Computed values

the reaction IrH(CO)4* → Ir(CO)4* + H* on Ir(111) precovered with 5.8 NH per nm², 1.03 nm² cell | optB88-vdW//rev-vdW-DF2 (remark: the same calculation in rev-vdW-DF2 missed its lab check on clean surfaces' barriers; the layer rearranges into a higher form than its reference, and a lower one may exist) | E_TS relative to the gas-phase reactant: -2.53 eV
NH3* → NH2* + H* on Mo(321) precovered with 9.0 CO/nm², 1.11 nm² cell | rev-vdW-DF2 (remark: this method missed its lab check on clean surfaces' barriers; the layer has a lower arrangement that the search missed; the search may have missed a lower arrangement of the layer; any barrier to entering the layer is left out) | E_TS relative to the gas-phase reactant: -0.24 eV
CH3CH(CH3)OH(ads) → CH3CH(CH2)OH(ads) + H(ads) on Me-amd-precovered (2.5 nm⁻²) Rh(111), 1.57 nm² cell, Me-amd: N,N'-dimethylacetamidinate | RPBE//rev-vdW-DF2 (remark: any barrier to entering the layer is left out) | E_TS relative to the gas-phase reactant: 1.65 eV
reaction Ru(acac)2(CO)2* → Ru(acac)2(CO)* + CO* on Ru(10-15) precovered with 1.2 acac per nm², 1.69 nm² cell, acac: acetylacetonate | RPBE//rev-vdW-DF2 (remark: any barrier to entering the layer is left out) | E_TS relative to the gas-phase reactant: 1.72 eV